crystal  symmetry  system  functional  remark  result  expt.
monoclinic scandium indium telluride ScInTe3  P21/m  -  r²SCAN  -  mean first-shell distance ⟨R⟩ for the Te site 2.901 angstrom  -
HfSi2C3  P3m1  -  r²SCAN  -  calculated minimum direct energy gap 1.387 eV  -
monoclinic Cu2CdSnSe3Te  Cm  -1.5% biaxial strain in the (010) plane  BEEF-vdW  without LO-TO splitting  highest Γ-point phonon frequency 207 cm-1  -
Pb2CoZnO2Se2  P3m1  -  HISS  not the ground state  stiffness matrix element C33 91.72 GPa; stiffness matrix element C44 26.78 GPa; largest on-site spin moment 2.523 μB; ν_H 0.332; longitudinal wave velocity of the polycrystalline aggregate 3.724 km s⁻¹; aggregate shear-wave velocity V_S 1.867 km s⁻¹  -
trigonal barium lead sulfide BaPb2S3  P-3m1  -  HSE  doubtful: it includes the strain energy of another functional's geometry  enthalpy of formation -1.12 eV atom⁻¹  -
tetragonal zinc lanthanum silicide Zn2LaSi2  P4/mmm  -  LAK  -  density of states within about 0.2 eV of the Fermi energy 0.263 states/eV per atom  -
monoclinic zinc nitride ZnN6  C2  -  HSE  -  calculated bandgap 5.01 eV  -
tetragonal ordered Sn0.25Si0.75  P-4m2  at 2 GPa  PBE0  -  calculated minimum direct energy gap 1.706 eV  -
monoclinic ordered In0.5Ga0.25Al0.25P  Cm  -3.6% biaxial strain in the (100) plane  GW (G0W0@HSE06)  -  calculated bandgap 1.64 eV  unstrained In0.5Ga0.25Al0.25P (alloy, F-43m): band gap = 2.25 eV (disordered alloy, at direct-indirect crossover composition)
orthorhombic lead tin sulfide PbSnS2  Pmmn  -  r²SCAN  -  density 6.153 g/cm3; mean nearest-neighbour distance 2.773 angstrom; lattice parameter a 4.140 angstrom; b 5.916 angstrom; avg. NN distance at the S site (6 neighbors) 2.981 angstrom  PbSnS2 (teallite, Pnma): density = 6.36 g/cm³ (measured specific gravity)
tetragonal intermetallic ZrSc3Fe2Pd2  I4mm  -  PET-OMat-S (machine-learned potential)  -  volume per atom 16.8 Å3/atom  -
CaYC4  Cmmm  +1% uniaxial strain along [001]  GGA-PBEsol  -  volume per atom 14.2 Å3/atom  -
cubic SbRh3  Pm-3m  +2.4% biaxial strain in the (001) plane  GGA-PBEsol  -  volume per atom 15.2 Å3/atom  -
Li2AlGaSe4  I-4  -  GGA-PBEsol  -  m_e* 0.26 m_0  -
rhombohedral TlAsF6  R-3  +3% biaxial strain in the (11-20) plane, other dimensions held  BEEF-vdW  -  elastic strain energy 1.365 meV per atom; ⟨σ_∥⟩ (tension positive) 0.935 GPa  -
rhombohedral ordered Zn0.6Mg0.4S0.2Te0.8  R3m  -  r²SCAN  -  directionally averaged hole effective mass (harmonic mean) 0.352 m_0  -